Simulation summary

the second transition state in the aqueous cleavage of the Si-Si bond of SiF3-SiH2OH (a cluster model of silicon) by HF, 3 further explicit waters, etchant at 1 mol/L, associative path; at this point: Si-Si breaks and 3 H transfers
functional: B3LYP-D4/C-PCM
length of the Si–Si bond to the leaving group: 3.472 angstrom
unsigned wavenumber of the imaginary mode: 68 cm^-1

third transition state in the aqueous cleavage of the Si-Si bond of SiH2(OH)-Si(SiH3)2GeH3 (a cluster model of SiGe) by HF2⁻, 3 further explicit waters, etchant at 1 mol/L, associative path; at this point: H transfer
functional: B3LYP-D4/C-PCM
length of the Si–Si bond to the leaving group: 4.123 angstrom
unsigned wavenumber of the imaginary mode: 1048 cm^-1